| Formula | System | Method | Remark | Result |
|---|---|---|---|---|
| NH3* + Cl* → NH2* + HCl* on Mo(110) (8.9 Cl/nm² precoverage) | 1.12 nm² cell | harmonic transition-state theory on optB88-vdW//rev-vdW-DF2 | the same calculation in rev-vdW-DF2 missed its lab check on clean surfaces' barriers; the barrier may be too high, as the path starts above the reactants' lowest state; the layer rearranges into a higher form than its reference, and a lower one may exist | log10(k_rev/s⁻¹) at 300 °C, per site at unit coverages 7.4 |
| SiI3OC(CH3)(CHC(CH3)(O))* → acac* + SiI3* on the Si-terminated PtSi(011) surface (b < a < c) | acac: acetylacetonate | harmonic transition-state theory on RPBE//rev-vdW-DF2 | a pose with a barely broken bond is lower; only an estimate, as no saddle converged | log10(k_rev/s⁻¹) at 300 °C, per site at unit coverages -1.6 |
| reaction NbCp(CO)3* → Nb(CO)3* + (Cp)* on Si-terminated NbSi2(10-12) | - | harmonic transition-state theory on r2SCAN+rVV10//rev-vdW-DF2 | the same calculation in rev-vdW-DF2 missed its lab check on barriers; the saddle has no imaginary mode on a rigid slab; the surface itself rearranges; the barrier may be too low, as DFT didn't follow the whole path; the barrier may be far too high, as the path may not begin at the reactant's lowest pose; DFT didn't follow the whole path | log10(k_rev/s⁻¹) at 300 °C, per site at unit coverages 0.0 |
| *Al(C2H5)2 + *Ta(CH3)3Cl2 → *Al(C2H5)2Cl + *Ta(CH3)3Cl on Al-terminated Al3Ta(110) | - | harmonic transition-state theory on r2SCAN+rVV10//rev-vdW-DF2 | the same calculation in rev-vdW-DF2 missed its lab check on barriers | log10(k_rev/s⁻¹) at 300 °C, per site at unit coverages -4.2 |
| decomposition of surface-bound H2 to 2 surface-bound hydrogen atoms on Ir(111) already carrying 6.8 I per nm² | 1.03 nm² cell | harmonic transition-state theory on optB88-vdW//rev-vdW-DF2 | the same calculation in rev-vdW-DF2 missed its lab check on clean surfaces' barriers; getting through the layer probably has a higher barrier; no saddle was found on the path | log10(k_rev/s⁻¹) at 300 °C, per site at unit coverages 12.4; log10 of the probability of reaction per impinging gas molecule at 300 °C, provided the layer does not block it -3.6 |
| the reaction MoCl5* + Si* → MoCl4* + SiCl* on Si-terminated Mo5Si3(110) | - | harmonic transition-state theory on r2SCAN+rVV10//rev-vdW-DF2 | the same calculation in rev-vdW-DF2 missed its lab check on barriers; a bond is so stretched that an adsorbate may be little more than its pieces; further bonds break past the saddle | log10(k_rev/s⁻¹) at 300 °C, per site at unit coverages -7.0 |
| surface reaction AlH2I* → AlHI* + H* on the Al-terminated γ-TiAl(110) surface | - | harmonic transition-state theory on RPBE//rev-vdW-DF2 | - | log10(k_rev/s⁻¹) at 300 °C, per site at unit coverages 9.0; log10 of the reactive sticking probability at 300 °C 0.0 |
| Al(CH2CHCH2)(C2H5)2* → Al(C2H5)2* + CH2CHCH2* on Al/Ni-terminated NiAl(110) | - | harmonic transition-state theory on RPBE//rev-vdW-DF2 | - | log10(k_rev/s⁻¹) at 300 °C, per site at unit coverages 8.2; log10 of the reactive sticking probability at 300 °C -7.0 |